Simulation summary

Calculations on Pd3Sn (space group Pmmn) (+0.8% biaxial strain in the (100) plane) with PBEsol yield a longest distance from Sn to its first shell of neighbours of 2.889 Å and a strain normal to the (100) plane of -0.773 %.